Calculated properties

I-type YbIr₂Si₂
functional: r2SCAN
n(Yb 5d) per atom summed over filled states: 2.0
DOS-weighted average of E − E_F over occupied Yb 5d states: -4.37 eV
n(Yb 4f) per atom summed over filled states: 13.6
DOS-weighted average of E − E_F over occupied Yb 4f states: -0.53 eV
n(Ir 5d) per atom summed over filled states: 8.1
DOS-weighted average of E − E_F over occupied Ir 5d states: -3.75 eV

cubic Sr₆Bi₂ON in Fm3̄m, cubic
functional: r2SCAN+rVV10
n(N 2p) per atom summed over filled states: 4.9
DOS-weighted average of E − E_F over occupied N 2p states: -2.92 eV

rhombohedral BaPo(BO₃)₂ in R3̄, rhombohedral
functional: r2SCAN
n(Ba 5p) per atom summed over filled states: 5.9
occupied Ba 5p band center relative to the valence band maximum: -10.80 eV
n(B 2p) per atom summed over filled states: 1.0
occupied B 2p band center relative to the valence band maximum: -4.57 eV
n(Po 6p) per atom summed over filled states: 1.6
occupied Po 6p band center relative to the valence band maximum: -5.47 eV

orthorhombic C₄H₉NO₃ in P2₁2₁2₁, orthorhombic
functional: r2SCAN+rVV10
n(C 2p) per atom summed over filled states: 2.6
occupied C 2p band center relative to the valence band maximum: -4.95 eV
n(H 1s) per atom summed over filled states: 0.6
occupied H 1s band center relative to the valence band maximum: -5.57 eV
n(O 2p) per atom summed over filled states: 4.8
occupied O 2p band center relative to the valence band maximum: -2.81 eV

La2NiRuO6 in P21/c
functional: r2SCAN+U
n(Ru 4d) per atom summed over filled states: 5.9
occupied Ru 4d band center relative to the valence band maximum: -4.00 eV
n(O 2p) per atom summed over filled states: 4.9
occupied O 2p band center relative to the valence band maximum: -4.07 eV

triclinic Cs₂HgZn₂Cl₆ in P1̄, triclinic
functional: r2SCAN+rVV10
n(Cl 3p) per atom summed over filled states: 5.7
occupied Cl 3p band center relative to the valence band maximum: -2.01 eV

monoclinic NbSbO₅ in C2/c, monoclinic
functional: r2SCAN
n(Nb 4d) per atom summed over filled states: 2.5
occupied Nb 4d band center relative to the valence band maximum: -3.99 eV
n(Sb 5s) per atom summed over filled states: 0.6
occupied Sb 5s band center relative to the valence band maximum: -8.68 eV
n(Sb 5p) per atom summed over filled states: 1.0
occupied Sb 5p band center relative to the valence band maximum: -5.37 eV

tetragonal MnFe₂Pd₉ in P4/mmm, tetragonal
functional: r2SCAN
n(Mn 3d) per atom summed over filled states: 5.4
DOS-weighted average of E − E_F over occupied Mn 3d states: -2.86 eV
n(Fe 3d) per atom summed over filled states: 6.3
DOS-weighted average of E − E_F over occupied Fe 3d states: -4.02 eV
n(Pd 4d) per atom summed over filled states: 9.3
DOS-weighted average of E − E_F over occupied Pd 4d states: -2.87 eV

monoclinic Rb₂GaPuBr₆ in P2₁/c, monoclinic
functional: r2SCAN+U
n(Pu 5f) per atom summed over filled states: 5.3
occupied Pu 5f band center relative to the valence band maximum: -0.69 eV
n(Br 4p) per atom summed over filled states: 5.4
occupied Br 4p band center relative to the valence band maximum: -2.09 eV

tetragonal LaSc₂Ag₂ in P4/mbm, tetragonal
functional: r2SCAN
n(La 5d) per atom summed over filled states: 2.7
DOS-weighted average of E − E_F over occupied La 5d states: -1.19 eV
n(La 4f) per atom summed over filled states: 0.1
DOS-weighted average of E − E_F over occupied La 4f states: -0.99 eV
n(Sc 3d) per atom summed over filled states: 1.7
DOS-weighted average of E − E_F over occupied Sc 3d states: -1.26 eV

monoclinic V₂Mo₄Ga₃C₃ in C2/c, monoclinic
functional: r2SCAN
n(Ga 4p) per atom summed over filled states: 2.2
DOS-weighted average of E − E_F over occupied Ga 4p states: -3.65 eV
n(C 2p) per atom summed over filled states: 3.1
DOS-weighted average of E − E_F over occupied C 2p states: -5.42 eV

monoclinic Au₃InGe in P2₁/m, monoclinic
functional: r2SCAN
n(Ge 4s) per atom summed over filled states: 1.7
DOS-weighted average of E − E_F over occupied Ge 4s states: -8.39 eV
n(Ge 4p) per atom summed over filled states: 2.7
DOS-weighted average of E − E_F over occupied Ge 4p states: -3.79 eV

monoclinic Rb₂TlCdBr₆ in P2₁/c, monoclinic
functional: r2SCAN+rVV10
n(Rb 4p) per atom summed over filled states: 6.0
DOS-weighted average of E − E_F over occupied Rb 4p states: -10.28 eV
n(Tl 6s) per atom summed over filled states: 1.6
DOS-weighted average of E − E_F over occupied Tl 6s states: -4.88 eV
n(Tl 6p) per atom summed over filled states: 1.2
n(Cd 4d) per atom summed over filled states: 10

tetragonal Ce₄AmN₅ in I4/mmm, tetragonal
functional: r2SCAN
n(Ce 5d) per atom summed over filled states: 1.6
DOS-weighted average of E − E_F over occupied Ce 5d states: -2.75 eV
n(Ce 4f) per atom summed over filled states: 1.0
DOS-weighted average of E − E_F over occupied Ce 4f states: -1.06 eV
n(Am 6d) per atom summed over filled states: 1.4
DOS-weighted average of E − E_F over occupied Am 6d states: -2.64 eV

triclinic (H₃O)FeMo₂O₈·2H₂O in P1, triclinic
functional: r2SCAN+U+rVV10
n(H 1s) per atom summed over filled states: 0.4
occupied H 1s band center relative to the valence band maximum: -7.40 eV

orthorhombic Eu₄Ge₄O₁₁ in Cmm2, orthorhombic
functional: r2SCAN
n(Ge 4p) per atom summed over filled states: 1.1
DOS-weighted average of E − E_F over occupied Ge 4p states: -6.66 eV
n(O 2p) per atom summed over filled states: 4.9
DOS-weighted average of E − E_F over occupied O 2p states: -5.04 eV

tetragonal PbSnSe₂ in P4/mmm, tetragonal
functional: r2SCAN+rVV10
n(Se 4p) per atom summed over filled states: 4.5
DOS-weighted average of E − E_F over occupied Se 4p states: -3.26 eV

C13H14FIN2 in P-1
functional: r2SCAN+rVV10
n(C 2p) per atom summed over filled states: 2.8
occupied C 2p band center relative to the valence band maximum: -5.28 eV
n(H 1s) per atom summed over filled states: 0.7
occupied H 1s band center relative to the valence band maximum: -5.93 eV
n(N 2p) per atom summed over filled states: 3.3
occupied N 2p band center relative to the valence band maximum: -4.13 eV

Ce2PbAt2 in P-3m1
functional: r2SCAN+rVV10
n(Pb 6p) per atom summed over filled states: 3.1
occupied Pb 6p band center relative to the valence band maximum: -0.71 eV
n(At 6p) per atom summed over filled states: 5.2
occupied At 6p band center relative to the valence band maximum: -3.20 eV

orthorhombic Ba₂ErCu₄O₈ in Cmmm, orthorhombic
functional: r2SCAN
n(O 2p) per atom summed over filled states: 5.1
DOS-weighted average of E − E_F over occupied O 2p states: -3.21 eV

orthorhombic Ni₄SiB in Pnma, orthorhombic
functional: r2SCAN
n(Ni 3d) per atom summed over filled states: 8.9
DOS-weighted average of E − E_F over occupied Ni 3d states: -2.23 eV
n(Si 3p) per atom summed over filled states: 3.0
DOS-weighted average of E − E_F over occupied Si 3p states: -4.95 eV
n(B 2p) per atom summed over filled states: 2.8
DOS-weighted average of E − E_F over occupied B 2p states: -4.74 eV

monoclinic Ag₂HgIBr₃ in Cm, monoclinic
functional: r2SCAN+rVV10
n(Br 4p) per atom summed over filled states: 5.6
occupied Br 4p band center relative to the valence band maximum: -2.65 eV

orthorhombic BaCu₂HfSe₄ in I222, orthorhombic
functional: r2SCAN+rVV10
n(Ba 5p) per atom summed over filled states: 6.0
occupied Ba 5p band center relative to the valence band maximum: -13.49 eV
n(Cu 3d) per atom summed over filled states: 9.8
occupied Cu 3d band center relative to the valence band maximum: -2.17 eV
n(Hf 5d) per atom summed over filled states: 2.7
n(Se 4p) per atom summed over filled states: 4.8

rhombohedral K₂PdU₃O₁₂ in R3̄m, rhombohedral
functional: r2SCAN
n(U 5f) per atom summed over filled states: 2.4
occupied U 5f band center relative to the valence band maximum: -2.14 eV
n(O 2p) per atom summed over filled states: 4.6
occupied O 2p band center relative to the valence band maximum: -2.38 eV

rhombohedral Ba₃Rh₇Si₂ in R3̄m, rhombohedral
functional: r2SCAN
n(Ba 5p) per atom summed over filled states: 5.9
DOS-weighted average of E − E_F over occupied Ba 5p states: -13.19 eV
n(Rh 4d) per atom summed over filled states: 8.6
DOS-weighted average of E − E_F over occupied Rh 4d states: -2.16 eV
n(Si 3p) per atom summed over filled states: 2.6
DOS-weighted average of E − E_F over occupied Si 3p states: -4.17 eV

orthorhombic LaAu₂Al₅ in Immm, orthorhombic
functional: r2SCAN
n(Al 3p) per atom summed over filled states: 2.2
DOS-weighted average of E − E_F over occupied Al 3p states: -4.01 eV

triclinic PdGe₁₂Si₁₆P₃ in P1, triclinic
functional: r2SCAN
n(Si 3p) per atom summed over filled states: 2.7
DOS-weighted average of E − E_F over occupied Si 3p states: -4.55 eV
n(P 3p) per atom summed over filled states: 3.5
DOS-weighted average of E − E_F over occupied P 3p states: -5.16 eV

orthorhombic Ni₃Si₂ in Pnma, orthorhombic
functional: r2SCAN
n(Ni 3d) per atom summed over filled states: 8.9
DOS-weighted average of E − E_F over occupied Ni 3d states: -2.61 eV
n(Si 3p) per atom summed over filled states: 3.0
DOS-weighted average of E − E_F over occupied Si 3p states: -4.59 eV

orthorhombic Pt₃InO₆ in Cmmm, orthorhombic
functional: r2SCAN
n(Pt 5d) per atom summed over filled states: 8.0
DOS-weighted average of E − E_F over occupied Pt 5d states: -4.06 eV
n(In 5s) per atom summed over filled states: 0.7
DOS-weighted average of E − E_F over occupied In 5s states: -6.43 eV
n(In 5p) per atom summed over filled states: 0.7
DOS-weighted average of E − E_F over occupied In 5p states: -5.97 eV

UO2(OH)2 in Cmce
functional: r2SCAN+rVV10
n(H 1s) per atom summed over filled states: 0.3
occupied H 1s band center relative to the valence band maximum: -5.54 eV

Sr2Pd4InAs3 in P-4m2
functional: r2SCAN
n(Pd 4d) per atom summed over filled states: 9.4
DOS-weighted average of E − E_F over occupied Pd 4d states: -3.24 eV
n(In 5s) per atom summed over filled states: 1.3
DOS-weighted average of E − E_F over occupied In 5s states: -5.71 eV
n(In 5p) per atom summed over filled states: 2.1
n(As 4s) per atom summed over filled states: 1.7

orthorhombic La₂Fe₂S₅ in Cmc2₁, orthorhombic
functional: r2SCAN
n(La 5d) per atom summed over filled states: 1.8
n(La 4f) per atom summed over filled states: 0.2
occupied La 4f band center relative to the valence band maximum: -2.35 eV
n(Fe 3d) per atom summed over filled states: 6.4
occupied Fe 3d band center relative to the valence band maximum: -3.39 eV
n(S 3p) per atom summed over filled states: 4.8